DFT results

formula; case; method; remark; reaction energy of the ligand's uptake [eV]
bare amorphous Al2O3; reaction AlCl3* + CO(g) → AlCl3(CO)* at a top Al atom (originally bonded to 3 O), 1.11 nm² cell; HSE06-D3(BJ)//r2SCAN+rVV10; "not checked against measurements; a state may be metastable; one patch of a glass that a learned potential made"; -0.12